Within SevenNet-0 (machine-learned potential), the (100) face of YPtAu2 (I4/mmm) (8.1 Å thick film) is found to have a surface energy of 1.00 J/m². Within HISS, Ag_Mg in Mg2Ni3As (P63/mmc) (on 1 of 12 sublattice sites) is found to have a density of states within about 0.4 eV of the Fermi level of 0.357 states/eV per atom.